When a (110) slab of RhTaZr2 (P4/mmm, tetragonal) (thickness t = 9.3 Å) is calculated with vdW-DF3-opt2 (remark: doubtful: it includes the strain energy of another functional's geometry), the E_surf is 2.06 J m-2. We ran vdW-DF3-opt1 on the (100) surface of Y2ZrP3 (I4/mmm) (7.7 Å film) (remark: doubtful: it includes the strain energy of another functional's geometry) and found that its E_surf is 1.66 J m-2. When a (10-10) slab of AgCl3Mg (P-31m, trigonal) (thickness t = 22.7 Å) is calculated with N12 (remark: doubtful: it includes the strain energy of another functional's geometry), the E_surf is 0.13 J m-2. When a (110) slab of Fe5Ir (P4/mmm, tetragonal) (thickness t = 7.9 Å) is calculated with r2SCAN, the E_surf is 2.56 J m-2. We ran HSE06 on the (100) surface of Zr4Ag3 (I4/mmm) (8.4 Å film) (remark: doubtful: it includes the strain energy of another functional's geometry) and found that its E_surf is 1.75 J m-2. When a (110) slab of AlTa5W4 (P4/mmm, tetragonal) (thickness t = 9.2 Å) is calculated with r²SCAN+SOC (remark: doubtful: it includes the strain energy of another functional's geometry), the E_surf is 2.84 J m-2. We ran HSE06 on a (010) slab of BeS2Zn (Cm, monoclinic) (thickness t = 9.0 Å) and found that its E_surf is 0.49 J m-2. We ran PBEsol on a (001) slab of Ag2SrTe2 (C2/c, monoclinic) (thickness t = 6.8 Å) and found that its E_surf is 0.16 J m-2. When the (100) surface of BaPdSn3 (I4mm) (7.3 Å film) is calculated with PET-OMat-S (machine-learned potential), the E_surf is 0.55 J m-2. We ran PET-OMat-S (machine-learned potential) on a (010) slab of Se3Ti2 (P21/m, monoclinic) (thickness t = 8.8 Å) and found that its E_surf is 0.61 J m-2. We ran SevenNet-0 (machine-learned potential) on the (11-20) surface of BaSc2S3 (P-3m1) (9.5 Å film) and found that its E_surf is 0.50 J m-2. We ran r2SCAN on a (101) slab of Au2Cu3 (I4/mmm, tetragonal) (thickness t = 9.0 Å) and found that its E_surf is 1.43 J m-2. When Cu0.6Au0.4 (alloy) is measured, the mean surface energy is 0.93 J/m² (1123 K). We ran r²SCAN+rVV10 on a (100) slab of BaScSn (P4/nmm, tetragonal) (thickness t = 5.0 Å) and found that its E_surf is 0.84 J m-2. We ran HSE06 on a (001) slab of InZn5Zr6 (Immm, orthorhombic) (thickness t = 19.6 Å) (remark: doubtful: it includes the strain energy of another functional's geometry) and found that its E_surf is 1.80 J m-2. When the (010) surface of TaNbMoP3 (Amm2) (8.1 Å film) is calculated with HSE06 (remark: doubtful: it includes the strain energy of another functional's geometry), the E_surf is 2.73 J m-2. When a (0001) slab of AsCuZn (P-3m1, trigonal) (thickness t = 21.6 Å) is calculated with PET-MAD-S 1.6 (machine-learned potential), the E_surf is 0.62 J m-2. We ran r2SCAN on the (100) surface of SrScIn (P4/nmm) (9.8 Å film) and found that its E_surf is 0.91 J m-2. When a (100) slab of AlAsO4 (aluminium arsenate) (Cmmm, orthorhombic) (thickness t = 9.0 Å) is calculated with vdW-DF3-opt1, the E_surf is 2.34 J m-2. We ran PBEsol on a (100) slab of V2O3 (vanadium trioxide) (C2/m, monoclinic) (thickness t = 19.9 Å) and found that its E_surf is 1.08 J m-2. We ran HSE06 on a (010) slab of Co4GaY4 (C2/m, monoclinic) (thickness t = 8.0 Å) (remark: doubtful: it includes the strain energy of another functional's geometry) and found that its E_surf is 1.28 J m-2. When a (11-20) slab of SeSiY2 (R-3m, rhombohedral) (thickness t = 8.1 Å) is calculated with r²SCAN+rVV10, the E_surf is 1.45 J m-2. We ran PET-MAD-S 1.6 (machine-learned potential) on a (010) slab of C6Ta5Zr (Cmmm, orthorhombic) (thickness t = 20.1 Å) and found that its E_surf is 1.57 J m-2. When a (11-20) slab of Pb3Se2Te (P-3m1, trigonal) (thickness t = 8.8 Å) is calculated with optB88-vdW (remark: doubtful: it includes the strain energy of another functional's geometry), the E_surf is 0.41 J m-2. When the (100) surface of Y5Sn3 (I4/mcm) (11.9 Å film) is calculated with HSE06 (remark: doubtful: it includes the strain energy of another functional's geometry), the E_surf is 1.13 J m-2. When a (100) slab of CaFeMnSi2 (I-4m2, tetragonal) (thickness t = 7.7 Å) is calculated with MACE-MPA-0 (machine-learned potential), the E_surf is 1.51 J m-2. When the (11-20) surface of La2CoAlO6 (R-3) (8.0 Å film) is calculated with PBEsol, the E_surf is 1.46 J m-2. When a (100) slab of Pb3S2Se (Immm, orthorhombic) (thickness t = 6.3 Å) is calculated with LAK (remark: doubtful: it includes the strain energy of another functional's geometry), the E_surf is 0.62 J m-2. When a (010) slab of BaF8Mo2 (Immm, orthorhombic) (thickness t = 4.2 Å) is calculated with WC (remark: not the ground state; doubtful: it includes the strain energy of another functional's geometry), the E_surf is 0.11 J m-2. When a (100) slab of CCr2Si2Y2 (C2/m, monoclinic) (thickness t = 12.8 Å) is calculated with PBEsol, the E_surf is 2.64 J m-2. When a (10-10) slab of Co5Mo (P-62m, hexagonal) (thickness t = 15.1 Å) is calculated with EAM (force field), the E_surf is 2.06 J m-2. When a (110) slab of Cr3C2 (chrome carbide) (Cmcm, orthorhombic) (thickness t = 8.0 Å) is calculated with PBEsol, the E_surf is 3.37 J m-2. When a (11-20) slab of F6MnSr (R-3m, rhombohedral) (thickness t = 10.7 Å) is calculated with PBEsol+U, the E_surf is 0.30 J m-2.